DFT results

Task: estimate the r²SCAN, with independent particles result for Ru₄Sc₃Sn (space group Im3̄m) (gap: HSE06, wavelength: 365, period: 100, width: 30, height: 100).
Answer: index of refraction of the film at 365 nm 3.93 and imaginary refractive index k of the film at 365 nm 2.45

Q: What does r²SCAN with the gap of VASP's r²SCAN, with independent particles give for ordered YInTe₁.₅Se₀.₅ (space group R3m) (gap: own, wavelength: 365, period: 100, width: 30, height: 150)?
A: The index of refraction of the film at 365 nm is 3.70 and the imaginary refractive index k of the film at 365 nm is 2.22.

Task: estimate the PBEsol, with independent particles result for Re₂TaTi (space group R3̄m) (gap: HSE06, wavelength: 365, period: 100, width: 30, height: 150).
Answer: index of refraction of the film at 365 nm 4.16 and imaginary refractive index k of the film at 365 nm 3.33

Task: estimate the r²SCAN with the gap of HSE06, with independent particles result for half-Heusler RuTeZr (gap: HSE06, wavelength: 365, period: 100, width: 30, height: 150).
Answer: index of refraction of the film at 365 nm 4.60 and imaginary refractive index k of the film at 365 nm 2.77

Task: estimate the PBEsol, with independent particles result for MgOs₄Sc₄Ti (space group P4/m) (gap: HSE06, wavelength: 365, period: 100, width: 30, height: 150).
Answer: index of refraction of the film at 365 nm 3.11 and imaginary refractive index k of the film at 365 nm 3.18

Task: estimate the r²SCAN, with independent particles result for TaIr3H (space group Pm-3m) (gap: HSE06, wavelength: 365, period: 100, width: 30, height: 150).
Answer: index of refraction of the film at 365 nm 3.99 and imaginary refractive index k of the film at 365 nm 4.31

Task: estimate the r²SCAN with the gap of VASP's r²SCAN, with independent particles result for Bi₂Ca₄O (space group I4/mmm) (gap: own, wavelength: 365, period: 100, width: 30, height: 150).
Answer: index of refraction of the film at 365 nm 3.10 and imaginary refractive index k of the film at 365 nm 2.04

Q: What does r²SCAN, with independent particles give for As₂Bi₈Si₄₄W₂₃ (space group P4/mmm) (gap: HSE06, wavelength: 365, period: 100, width: 30, height: 150)?
A: The index of refraction of the film at 365 nm is 3.71 and the imaginary refractive index k of the film at 365 nm is 2.31.